Calculated properties

Within r2SCAN, against HSE06's band edges, a vacant O site in ZrHf2O6 (space group P4_2/mnm) is found to have a O vacancy's donor level below the conduction-band bottom of 1.40 eV and a defect's deepest level, from the nearer band edge of 2.06 eV. Within r2SCAN, against HSE06's band edges, a vacant O site in Ta5LiO13 (space group Pmc2_1) is found to have a O vacancy's donor level below the conduction-band bottom of 0.55 eV and a defect's deepest level, from the nearer band edge of 0.55 eV. A vacant O site in ScTbCaO4 (space group P2_12_12_1) was studied in r2SCAN, against HSE06's band edges (remark: 4f levels left out), where its O vacancy's donor level below the conduction-band bottom equals 1.82 eV and its defect's deepest level, from the nearer band edge equals 2.91 eV.